DFT results

formula & theory & remark & nearest-neighbor Ag distance at the lowest-energy site [Å] & adsorption height at the most stable site, measured from the clean surface's topmost atom [Å] & atoms-in-molecules (AIM) charge at the lowest-energy site [e] & absolute Hirshfeld spin moment of the adatom at its most stable site [Bohr magnetons] & energy in the hcp hollow less that in the fcc hollow [eV] \\
\hline
a single Pt adatom on two layers of pseudomorphic Ag on Pt(111) & DFT (PBEsol) & the added element's arrangement is assumed & 2.59 & 1.96 & -0.34 & 0.00 & 0.041 \\